Computed values

[r2SCAN+rVV10] shorted metal-ferroelectric-metal structure of Pca2_1 Hf₀.₅Zr₀.₅O₂(001) with N-terminated TiN(111) as top and bottom electrodes, abrupt monodomain MFM stack, ordered alloy of 8 cation layers, rs-TiN strained to the ferroelectric's lattice, P with respect to cubic fluorite (remark: not checked against measurements): avg. out-of-plane polar cation–anion offset (bulk) = 0.29 Å
[r2SCAN+rVV10] a shorted capacitor of wurtzite Al0.67Sc0.33N (0001) between Ti-ended TiN(111) electrodes, 8 cation planes thick, ordered alloy with zigzag chains of the rarer cation, rock-salt TiN strained to fit the film, abrupt single-domain model, with 1/3 H added for each outermost cation at its top interface, polarized away from the top interface (remark: not checked against measurements): avg. out-of-plane polar cation–anion offset (bulk) = 0.50 Å
[r2SCAN+rVV10] shorted capacitor of wurtzite AlN (0001) on Pt(111) and under Ti-ended TiN(111), 8 cation planes thick, fcc Pt and rock-salt TiN strained to fit the film, abrupt single-domain model, polarized toward the top interface (remark: not checked against measurements): avg. out-of-plane polar cation–anion offset (bulk) = 0.59 Å
[r2SCAN+rVV10] short-circuited RuAl(110)/wurtzite ZnO(0001)/RuAl(110) capacitor, film thickness 8 cation planes, CsCl-structured RuAl strained in-plane to match the film, atomically sharp interfaces, single-domain state (remark: not checked against measurements): avg. out-of-plane polar cation–anion offset (bulk) = 0.63 Å
[r2SCAN+rVV10] metal-ferroelectric-metal stack of (111)-oriented Pca2_1 Hf₀.₅Zr₀.₅O₂ and Pt(111) electrodes at zero bias, 6 cation planes thick, ordered alloy, fcc Pt strained to fit the film, abrupt single-domain model, polarization counted from cubic fluorite, with Al in place of all the outermost cations and 1/2 O removed for each outermost cation at its top interface, polarized toward the top interface (remark: not checked against measurements): avg. out-of-plane polar cation–anion offset (bulk) = 0.17 Å
[r2SCAN+rVV10] shorted thin-film capacitor of wurtzite-structured Zn₀.₆₇Mg₀.₃₃O(0001) with Ta-terminated TaC(111) as top and bottom electrodes, t = 8 cation layers, cation-ordered alloy (minority species in zigzag chains), TaC (B1) strained to lattice-match the film, monodomain state (remark: not checked against measurements): avg. out-of-plane polar cation–anion offset (bulk) = 0.61 Å